Calculated properties

Calculations on Ir-on-Ir(211) thermal ALD with an Ir(EtCp)(1,5-cyclooctadiene) half-cycle followed by the NH3 half-cycle (doses: 10 Pa for 2 s then 100 Pa for 10 s, with 5 s purges, cod: 1,5-cyclooctadiene) with a mean-field microkinetic model on r2SCAN+rVV10//rev-vdW-DF2 (worse than guessing on published processes) (remark: this model missed its lab check; every site acts as a step edge in the model; the precursor already loosens a ligand as it lands; the model has no sink for the precursor's carbon, so any that stays limits growth; near this end, the cycles swing, perhaps falsely, and their mean is taken) yield a lower limit of the ALD temperature window (scanned from 50 to 400 °C) of 375 °C.

With a mean-field microkinetic model on rev-vdW-DF2 (worse than guessing on published processes), we obtain for thermal ALD of Cu on Cu(111) from Cu(hfac)(cod), then CH3CH2OH (doses: 10 Pa for 2 s then 100 Pa for 10 s, with 5 s purges, cod: 1,5-cyclooctadiene, hfac: hexafluoroacetylacetonate) (remark: this model missed its lab check; the precursor already loosens a ligand as it lands; the model has no sink for the precursor's carbon, so any that stays limits growth; the precursor may go on decomposing, so the real window may end far lower) a lower limit of the ALD temperature window (scanned from 50 to 400 °C) of 50 °C.